Within DFT-HSE06, a random alloy of AgGa0.233In0.767O2 (R-3m) is found to have a calculated band gap of 1.66 eV.
Within DFT-r2SCAN, the (010) surface of CaNb3O8 (Cm) (ending in CaNb3O8 over CaNb3O8) is found to have an outer atoms move out from slab middle (Nb) of -0.08 Å and an outer atoms move out from slab middle (Ca) of 0.26 Å.